Computed values

Formula & Symmetry & Method & Result \\
\hline
Cl$_{6}$TlY & R$\bar{3}$ & hybrid DFT (HSE06) & calculated bandgap energy 3.25 eV \\
Cu$_{5}$PSn & P4/mmm & DFT (r2SCAN) & d$_{NN}$(Cu–P) 2.35 Å; NN Cu–Cu separation 2.58 Å; d$_{NN}$(Cu–Sn) 2.70 Å \\
AuCuSr & P$\bar{6}$m2 & DFT (r2SCAN) & ε″ (interband, 3 eV) 8.1; ε″ (interband, 5 eV) 3.5 \\
Ca$_{3}$LuO$_{12}$Ti$_{4}$ & Pm & r2SCAN+U & plasma frequency 1.78 eV; RMS Fermi velocity 2.90 ×10⁵ m/s; electrical resistivity times electron MFP 45.2 ×10⁻¹⁶ Ω m²; ħω_p,min 1.64 eV; highest plasma frequency ω$_{p}$ in any direction 1.86 eV; product of resistivity and electron mean free path along the most favourable axis 42.3 ×10⁻¹⁶ Ω m² \\
AgO$_{2}$Rb & Cmcm & DFT (r2SCAN) & r2SCAN band gap before spin-orbit correction 1.46 eV \\
CuMgTe$_{3}$Y & P2$_{1}$/m & r2SCAN+rVV10 & stiffness coefficient c$_{44}$ 25.6 GPa; stiffness coefficient c$_{55}$ 24.7 GPa; stiffness coefficient c$_{66}$ 32.2 GPa; stiffness coefficient c$_{15}$ -3.8 GPa; stiffness coefficient c$_{25}$ -2.7 GPa; stiffness coefficient c$_{35}$ -6.4 GPa \\
Ti6PtC4 & Cmcm & DFT (r2SCAN) & average atomic basin volume of titanium from Bader analysis 9.0 Å^3; average atomic basin volume of platinum from Bader analysis 25.4 Å^3; average atomic basin volume of carbon from Bader analysis 13.2 Å^3 \\
Mo$_{2}$NbW & Fm$\bar{3}$m & DFT (r2SCAN) & CIE L* 79; a* coordinate in CIELAB color space 3; CIELAB b* -3; chroma C* 4 \\